Computed values

RPBE//rev-vdW-DF2 predicts that the reaction Ti(NH2)(HI)I2* → Ti(NH2)I2* + HI* on N/Ti-terminated TiN(100) (remark: this method puts whole depositions too far uphill; a bond is so stretched that an adsorbate may be little more than its pieces) has a reaction energy E_rxn, non-interacting separate adsorbates of -0.08 eV. harmonic transition-state theory on optB88-vdW//rev-vdW-DF2 gives cleavage of hydrogen from surface-bound CH2OH, with CHOH and H both staying adsorbed, on tetragonal MoSi2(112) terminated by silicon (remark: the same calculation in rev-vdW-DF2 missed its lab check on barriers; the barrier may be too low, as DFT didn't follow the whole path) a log₁₀ of the forward rate constant kf (s⁻¹) at 200 °C of -2.0, a log₁₀ of the forward rate constant kf (s⁻¹) at 300 °C of 0.6 and a log₁₀ of the forward rate constant kf (s⁻¹) at 400 °C of 2.4. r2SCAN with HSE06 band edges predicts that Si in an interstitial position (Si_i) in A-type La2O3 (remark: r2SCAN misplaces the host's 4f levels; a lower state may be missing; the host's gap may be too narrow) has a (+2/0) defect level above the top of the valence band of 4.13 eV and a (+2/0) defect level below the bottom of the conduction band of 1.15 eV. HSE06 at r2SCAN's lattice predicts that a complex of O in an interstitial position and a Mg substitutional on Si (O_i–Mg_Si) in 4H-SiC (4H polytype, charge -2, C1 symmetry) has a length of the defect's O-C bond of 1.404 angstrom. DFT-LDA predicts that wurtzite-structure ZnO with 4.17% cation-site occupancy by hafnium and 4.17% charge-compensating metal-site vacancies (stress-free, one quasi-random Zn44Hf2O48 cell) (remark: not checked against measurements) has a kt² of 6.8 %. PBEsol on HSE06 geometries predicts that substitutional S (S_Si) in Si (charge +1, spin 1/2, about C3v symmetry, nucleus: Si with 4 Si at 2.35 to 2.37 Å, 3.77 Å from the atom with the most spin, mean of 6 alike) has a ∫(ρ↑ − ρ↓) dV over the atom's Voronoi cell of 0.010 electrons. LAK on r2SCAN geometries gives an O atom (bonded to 1 In, 1 Ga and 1 Zn; 3.17 Å from the defect) at an O vacancy holding one H (charge +1; as H on metal; the missing O was bonded to 2 In, 1 Ga and 1 Zn; nearest metals In at 2.1 Å, Zn at 2.2 Å, Ga at 2.2 Å, In at 2.8 Å and Ga at 3.3 Å) in a-InGaZnO4 model prepared by cooling at 3 K/ps (remark: such values missed their lab check; a learned potential made the glass; includes a lasting rearrangement of the glass) a ¹⁷O quadrupolar coupling constant C_Q of 4.57 MHz. RPBE + Boltzmann transport with electron-phonon scattering predicts that B2 CaCd (Pm-3m) (remark: the same calculation in r2SCAN missed its lab check on Hall coefficients for a constant mean free path) has a 295 K ordinary Hall coeff. (low field, − for electrons, + for holes) of 0.288 ×10⁻¹⁰ m³/C and a phonon-limited μH(295 K) of 2.8 cm2/V·s. PBE0-D3(BJ)//ωB97X-D3(BJ) gives the gas-phase dissociative electron attachment e⁻ + Ir(hfac)(cod) → Ir(cod)⁻ + hfac (cod: 1,5-cyclooctadiene, hfac: hexafluoroacetylacetonato) (remark: not checked against measurements) a thermodynamic threshold (T = 0 K) of 4.96 eV. ωB97M-V//ωB97X-D3(BJ) predicts that gaseous ZrCl2(SMe) (name: dichloro(methanethiolato)zirconium) (remark: not checked against measurements; a ground state's spin is unsure) has an electron affinity (adiabatic, anion rearranged) of 1.31 eV. r2SCAN meta-GGA predicts that boron-doped wurtzite AlN (8.33% of cation sites) ((0001) film at 0% biaxial strain, one quasi-random Al44B4N48 cell, lowest unconstrained path found for polarization reversal in 48 formula units) (remark: not checked against measurements) has an energy barrier for polarization reversal of 81.7 meV per formula unit. RPBE ΔSCF on r2SCAN+rVV10 geometries gives a Br atom (bonded to 3 Ru of the surface) of adsorbed atomic Br on clean Ru(0001) surface (coverage 0.99 per nm²) a Br 3d5/2 core-electron binding energy (CEBE) from EF on a scale anchored to one measured line of 69.40 eV. r2SCAN + harmonic transition-state theory predicts that O migration by the interstitial mechanism in NiAl (Pm-3m) (remark: not checked against measurements; rough, as the barrier is comparable to kT; most of the impurity would be trapped at vacancies, so a measured diffusivity would be lower) has a log10 of the diffusion coefficient in m²/s at 100 °C of -8.5, a log10 of the diffusion coefficient in m²/s at 400 °C of -8.4, a log10 of the diffusion coefficient in m²/s at 800 °C of -8.3, an activation energy for diffusion from the Arrhenius slope at 400 °C of 0.02 eV and a base-10 logarithm of the Arrhenius prefactor for diffusion in m²/s at 400 °C of -8.2. r2SCAN meta-GGA predicts that an O vacancy in the interface region of SiO2 on Si(001), model 2 (2.5 Å into the amorphous SiO2 from interface 1, at a site bonded to 2 Si) (remark: one site in one model; the same calculation in HSE06 missed its lab check) has an effective correlation energy U_eff at charge state +1 of -1.61 eV. r2SCAN+rVV10//rev-vdW-DF2 gives MoO2I on Mo(321) (remark: the same calculation in rev-vdW-DF2 missed its lab check on binding energies; some starts fell apart, so it may be short-lived) a free energy of adsorption with harmonic vibrational contributions at 200 °C and 10 Pa of -5.91 eV, a free energy of adsorption with harmonic vibrational contributions at 300 °C and 10 Pa of -5.61 eV and a free energy of adsorption with harmonic vibrational contributions at 400 °C and 10 Pa of -5.31 eV. HSE06 hybrid DFT gives a near-interface O vacancy with added NH, for a-HfO2 on a-In2O3 (6.5 Å into the amorphous In2O3 from interface 1) (remark: one site in one model; the passivant doesn't stay bonded at the defect) a M_tot (spin) for charge state +1 of 1 Bohr magnetons and a largest atomic Hirshfeld spin population, on N, charge state +1 of 0.83 Bohr magnetons.